{"formula": "an extra H atom in amorphous W64B20N16", "case": "in one cell, at the highest saddle of the easiest endless path, with nearby atoms W 1.86, B 1.93, W 1.94, W 2.22, W 2.35 Å away", "xc": "DFT (r2SCAN)", "remark": "a learned potential made the glass", "ω_im of H in the fixed host, lowest of three modes [cm^-1]": 719, "rigid-host ν_vib(H) for the middle of the three modes [cm^-1]": 858, "H vibrational frequency (frozen host, highest of three modes) [cm^-1]": 1328}